Simulation summary

1. MnGeTe3 (space group R-3, #148), FM: DFT (LDA) density of states within about 0.4 eV of the Fermi energy 0.686 states/eV per atom, spin polarisation near the Fermi level -12.37 %, maximum site-projected spin moment 3.175 μB
2. ordered Pd2Al1.5Ga1.5 (space group Pm, #6), Pm atomic arrangement with 61% mixed pairs: DFT (PBEsol) density of states within about 0.4 eV of the Fermi energy 0.259 states/eV per atom, configurational energy (P2/c ordering taken as zero) 2.151 meV atom⁻¹
3. Hf2C (space group Pnma, #62): DFT (r2SCAN) density of states within about 0.4 eV of the Fermi energy 0.518 states/eV per atom
4. CoIn2Ni9 (space group P4/mmm, #123): DFT (r2SCAN) density of states within about 0.4 eV of the Fermi energy 0.852 states/eV per atom, spin polarisation near the Fermi level -63.47 %, maximum site-projected spin moment 2.156 μB